Task: estimate the ωB97X-D3(BJ) result for the ligand redistribution HfF4(g) + In(CH3)3(g) → Hf(CH3)F3(g) + In(CH3)2F(g).
Answer: new Hf–C bond length in the first product 2.20 Å, Mayer bond order of the new Hf-C bond in the first product 1.03, Hirshfeld charge of Hf in the first product 0.97 e, d(In–F) of the new bond in the second product 1.98 Å, MBO(In–F) for the new bond in the second product 0.78 and partial atomic charge of indium in the second product (Hirshfeld method) 0.68 e